Task: estimate the HSE06 result for the complex formed by Ge replacing Al and La replacing Al in α-Al2O3 (charge 0, spin 1/2, about C1 symmetry, nucleus: Al with 6 O at 1.80 to 2.01 Å, 3.03 Å from the atom with the most spin) (remark: this charge is never the stable one; the isotropic part lacks core polarization).
Answer: ²⁷Al principal hyperfine constant Aii (smallest in magnitude) -3.06 MHz, intermediate-magnitude principal value of the ²⁷Al hyperfine tensor -4.31 MHz and ²⁷Al principal hyperfine constant Aii (largest in magnitude) -4.65 MHz